First-principles data

Within hybrid DFT (HSE06), a neutral silicon vacancy in HfGeSi₂O₈ (Immm, No. 71) (48-site supercell) is found to have a computed widest gap near the Fermi level of 2.639 eV, a computed gap between filled and empty levels of 0.195 eV and a largest spin moment on one atom of 0.682 μB.

Within GW (G0W0@HSE06), strontium on the barium site in Ba₆ZrO₈ (I4/mmm, No. 139) (substituted fraction x = 1/12) is found to have a computed widest gap near the Fermi level of 4.219 eV and a computed gap between filled and empty levels of 4.219 eV.

Within hybrid DFT (HSE06), nitrogen on the oxygen site (next to 3 Ga) in ScInGa₂O₆ (Cm, No. 8) (substituted fraction x = 1/18) is found to have a computed widest gap near the Fermi level of 3.275 eV, a computed gap between filled and empty levels of 3.275 eV, a net spin moment of the cell of 1 μB and a largest spin moment on one atom of 0.736 μB.

Mo substituting for W in Sr2CoWO6 (P21/c) (1 in 4) was studied in LC-ωPBE (remark: doubtful), where its computed widest gap near the Fermi level equals 7.710 eV and its computed gap between filled and empty levels equals 7.710 eV.